Computed values

PbBaF$_6$ (#148)
functional: GGA-PBEsol
position of the strongest Raman peak above 50 cm⁻¹: 497 cm^-1
differential Raman cross-section per unit volume of the most intense peak above 50 cm⁻¹: 392.2 10⁻⁹ per cm and steradian
total Raman scattering efficiency above 50 cm⁻¹ (excluding LO modes): 612.6 10⁻⁹ per cm and steradian
integrated intensity of the strongest Raman peak relative to the total above 50 cm⁻¹ (LO modes excluded): 64 %
ω$_{max}$(Γ) without LO-TO splitting: 497 cm^-1

PbZrB$_2$O$_6$ (#148)
functional: r²SCAN
position of the strongest Raman peak above 50 cm⁻¹: 1240 cm^-1
differential Raman cross-section per unit volume of the most intense peak above 50 cm⁻¹: 176.3 10⁻⁹ per cm and steradian
total Raman scattering efficiency above 50 cm⁻¹ (excluding LO modes): 382.7 10⁻⁹ per cm and steradian
integrated intensity of the strongest Raman peak relative to the total above 50 cm⁻¹ (LO modes excluded): 46 %
ω$_{max}$(Γ) without LO-TO splitting: 1240 cm^-1

Hg$_2$Li (#191)
functional: r²SCAN
position of the strongest Raman peak above 50 cm⁻¹: 114 cm^-1
ω$_{max}$(Γ) without LO-TO splitting: 145 cm^-1

ScCuBa$_2$O$_4$ (#123)
functional: r²SCAN
position of the strongest Raman peak above 50 cm⁻¹: 147 cm^-1
differential Raman cross-section per unit volume of the most intense peak above 50 cm⁻¹: 81.3 10⁻⁹ per cm and steradian
total Raman scattering efficiency above 50 cm⁻¹ (excluding LO modes): 138.9 10⁻⁹ per cm and steradian
integrated intensity of the strongest Raman peak relative to the total above 50 cm⁻¹ (LO modes excluded): 59 %
ω$_{max}$(Γ) without LO-TO splitting: 683 cm^-1

MgPoF$_6$ (#148)
functional: GGA-PBEsol
position of the strongest Raman peak above 50 cm⁻¹: 148 cm^-1
differential Raman cross-section per unit volume of the most intense peak above 50 cm⁻¹: 55.9 10⁻⁹ per cm and steradian
total Raman scattering efficiency above 50 cm⁻¹ (excluding LO modes): 210.3 10⁻⁹ per cm and steradian
integrated intensity of the strongest Raman peak relative to the total above 50 cm⁻¹ (LO modes excluded): 27 %
ω$_{max}$(Γ) without LO-TO splitting: 570 cm^-1